Calculated properties

At the RPBE level, Si substituting for N in zinc-blende GaN (space group F-43m) (1 in 16) (remark: doubtful: it includes the strain energy of another functional's geometry) shows an energy of substitution of 4.6 eV.
According to PBEsol, a substitutional Hg impurity at the Ga site (Hg_Ga) (6-fold site) in Ga₄Ru₃ (space group P1̄, no. 2) (-0.5% (100) epitaxial strain, dopant fraction 1/20) has an energy of substitution of 1.0 eV.
According to PBEsol, a substitutional Ga impurity at the Si site (Ga_Si) in N₂OSi₂ (space group Cmc2₁, no. 36) (1 in every 12 substituted) has an energy of substitution of 4.2 eV.
According to r2SCAN, a substitutional Cd impurity at the Mg site (Cd_Mg) in Ag₃AuMg₄ (space group Im3̄m, no. 229) (1 in every 16 substituted) has an energy of substitution of 0.4 eV.
According to PET-OMAD-S (machine-learned potential), a substitutional P impurity at the S site (P_S) (next to 3 Mo) in MoS₄Zr (space group P6̄m2, no. 187) (1 in every 16 substituted) (remark: doubtful: it includes the strain energy of another functional's geometry) has an energy of substitution of 1.4 eV.
At the WC level, a substitutional Sb impurity at the S site (Sb_S) (next to 1 Hf and 2 Sn) in HfS₄Sn (space group Imma, no. 74) (1 in every 16 substituted) (remark: doubtful: it includes the strain energy of another functional's geometry) shows an energy of substitution of 1.9 eV.
At the PET-OMat-S (machine-learned potential) level, a substitutional Mn impurity at the Sb site (Mn_Sb) (next to 6 Se) in GeSb₂Se₂Te₂ (space group R3m, no. 160) (1 in every 8 substituted) (remark: doubtful: it includes the strain energy of another functional's geometry) shows an energy of substitution of -0.4 eV.
According to rev-vdW-DF2, a substitutional Bi impurity at the Hf site (Bi_Hf) in HfS₆Zr₂ (space group P3̄m1, no. 164) (1 in every 4 substituted) has an energy of substitution of 5.0 eV.
According to LDA, As substituting for Ge (next to 2 Si and 2 Sn) in SnSi3Ge4 (space group Amm2) (1 in 16) (remark: doubtful: it includes the strain energy of another functional's geometry) has an energy of substitution of 0.3 eV.
According to AM05, a substitutional Se impurity at the N site (Se_N) (site 3 of 5) in Ga₆N₅P (space group Cm, no. 8) (1 in every 10 substituted) (remark: doubtful: it includes the strain energy of another functional's geometry) has an energy of substitution of 2.3 eV.
At the SCAN level, a substitutional P impurity at the C site (P_C) in Al₂CNZr₄ (space group P3̄m1, no. 164) (1 in every 4 substituted) (remark: doubtful: it includes the strain energy of another functional's geometry) shows an energy of substitution of 0.3 eV.
According to PBEsol, a substitutional Lu impurity at the Sr site (Lu_Sr) in As₂Cu₄Sr (space group R3̄m, no. 166) (1 in every 4 substituted) has an energy of substitution of 0.2 eV.
According to SevenNet-l3i5 (machine-learned potential), a substitutional Bi impurity at the Se site (Bi_Se) (site 4 of 4) in ordered In₀.₂₅Ga₀.₇₅Se (space group P3m1, no. 156) (1 in every 16 substituted) (remark: doubtful: it includes the strain energy of another functional's geometry) has an energy of substitution of 1.7 eV.
At the MACE-MPA-0 (machine-learned potential) level, P substituting for N (site 4 of 4) in HfZr5N6 (space group Pmmm) (1 in 12) shows an energy of substitution of 1.8 eV.
At the SevenNet-0 (machine-learned potential) level, a substitutional vanadium impurity at the Mo site in MoSi₆W₂ (space group C222, no. 21) (1 in every 4 substituted) shows an energy of substitution of 0.0 eV.
According to PBEsol, a substitutional Au impurity at the Ge site (Au_Ge) (next to 1 Se and 5 Te) in Ge₂Se₃Sn₄Te₃ (space group Pm, no. 6) (1 in every 4 substituted) has an energy of substitution of 0.5 eV.
According to WC, Bi at a substitutional site (Bi_S) in S (space group P3₂21, no. 154) (1 in every 27 substituted) (remark: doubtful: it includes the strain energy of another functional's geometry) has an energy of substitution of 0.6 eV.
According to rVV10, a substitutional Sb impurity at the Se site (Sb_Se) (site 1 of 6) in NbPdSe₆Ta (space group Cm, no. 8) (1 in every 30 substituted) has an energy of substitution of 1.4 eV.
According to MACE-MPA-0 (machine-learned potential), a substitutional vanadium impurity at the Ta site in Ru₃Ta (space group Pm3̄m, no. 221) (1 in every 8 substituted) has an energy of substitution of 0.3 eV.
According to PBEsol, Au substituting for Rh in Ru5Rh2 (space group C2/m) (1 in 10) has an energy of substitution of 0.7 eV.
According to PET-OMat-S (machine-learned potential), Fe substituting for Ti in TiTaW2Mo4 (space group R-3m) (1 in 4) has an energy of substitution of 1.3 eV.
According to SevenNet-0+D3(BJ) (machine-learned potential), a substitutional S impurity at the Te site (S_Te) (site 3 of 3) in ordered BiTe₀.₅Se₀.₅ (space group P3m1, no. 156) (1 in every 9 substituted) has an energy of substitution of -0.3 eV.
At the LDA level, Ca substituting for Ag in CsRbAgInBr6 (space group F-43m) (1 in 4) (remark: doubtful: it includes the strain energy of another functional's geometry) shows an energy of substitution of -4.4 eV.
At the PBE level, C substituting for Si in MnP-type PdSi (space group Pnma) (1 in 16) shows an energy of substitution of 3.5 eV.
According to AM05, a substitutional Al impurity at the Hg site (Al_Hg) (next to 1 S and 3 Se) in ordered HgS₀.₅Se₀.₅ (space group P3m1, no. 156) (1 in every 16 substituted) (remark: doubtful: it includes the strain energy of another functional's geometry) has an energy of substitution of -1.0 eV.
According to r2SCAN, a substitutional Al impurity at the Si site (Al_Si) (8-fold site) in Ca₅Si₃ (space group Fmmm, no. 69) (1 in every 12 substituted) has an energy of substitution of 1.0 eV.
According to PBEsol, a substitutional Sn impurity at the Ga site (Sn_Ga) (site 2 of 2) in ordered Sc₀.₄In₀.₂Ga₀.₄N (space group R3m, no. 160) (1 in every 8 substituted) has an energy of substitution of 1.7 eV.
According to rVV10, a substitutional Cl impurity at the Se site (Cl_Se) in MoSSe (space group P6̄m2, no. 187) (1 in every 8 substituted) has an energy of substitution of 0.3 eV.
According to r2SCAN, Ga substituting for Re in Cs2ReCl6 (space group Fm-3m) (1 in 4) has an energy of substitution of -0.4 eV.
According to PBE+D3(BJ), Se substituting for Cl in ZrNCl (space group R-3m) (1 in 8) has an energy of substitution of 2.9 eV.
According to PBE, a substitutional Cl impurity at the Se site (Cl_Se) (site 1 of 2) in ordered GeS₀.₂₅Se₀.₅Te₀.₂₅ (space group R3m, no. 160) (1 in every 8 substituted) has an energy of substitution of 0.3 eV.
At the PBEsol level, a substitutional O impurity at the N site (O_N) (next to 3 Si) in ordered Ge₁.₅Si₁.₅N₄ (space group R3, no. 146) (1 in every 16 substituted) shows an energy of substitution of 0.5 eV.